* La3UO6Cl3 in #176: r2SCAN meta-GGA Cl quadrupolar coupling constant C_Q (absolute value) 4.34 MHz, highest Cl NQR frequency 2.33 MHz
* thortveitite-type Zn2V2O7: r2SCAN meta-GGA V quadrupolar coupling constant C_Q (absolute value) 8.92 MHz, highest V NQR frequency 1.91 MHz
* Sc3Cu4Ge2Si2 in #71: r2SCAN meta-GGA Ge quadrupolar coupling constant C_Q (absolute value) 32.9 MHz, highest Ge NQR frequency 5.45 MHz, Si-site V_zz 2.01 ×10²¹ V/m², EFG asymmetry (Si) 0.39
* SrAl2Po4 in #66: r2SCAN+rVV10 Al quadrupolar coupling constant C_Q (absolute value) 0.451 MHz, highest Al NQR frequency 0.121 MHz
* Mg8ZnAl2 in #71: r2SCAN meta-GGA Al quadrupolar coupling constant C_Q (absolute value) 1.68 MHz, highest Al NQR frequency 0.462 MHz
* LiNpClF4 in C2/m: r2SCAN+U Cl quadrupolar coupling constant C_Q (absolute value) 9.64 MHz, highest Cl NQR frequency 5.07 MHz
* SrTaS3 in Pnma: r2SCAN meta-GGA Ta quadrupolar coupling constant C_Q (absolute value) 1083 MHz, highest Ta NQR frequency 228 MHz
* Zr3NiIr2Zn3 in #189: r2SCAN meta-GGA Ni quadrupolar coupling constant C_Q (absolute value) 5.19 MHz, highest Ni NQR frequency 2.60 MHz, Zn-site V_zz 0.93 ×10²¹ V/m², EFG asymmetry (Zn) 0.09, Zn quadrupolar coupling constant C_Q (absolute value) 2.75 MHz, highest Zn NQR frequency 0.822 MHz
* Ba2PdPt2 in #71: r2SCAN meta-GGA Pd quadrupolar coupling constant C_Q (absolute value) 156 MHz, highest Pd NQR frequency 41.8 MHz
* Ta2Cr3Si in #194: r2SCAN meta-GGA Cr quadrupolar coupling constant C_Q (absolute value) 18.6 MHz, highest Cr NQR frequency 10.1 MHz, Si-site V_zz -3.78 ×10²¹ V/m², EFG asymmetry (Si) 0.00
* Ni2PtGe in #63: r2SCAN meta-GGA Ge quadrupolar coupling constant C_Q (absolute value) 8.66 MHz, highest Ge NQR frequency 1.43 MHz
* Tl2CuMgCl5 in Cmc21: r2SCAN+rVV10 Mg quadrupolar coupling constant C_Q (absolute value) 2.59 MHz, highest Mg NQR frequency 0.725 MHz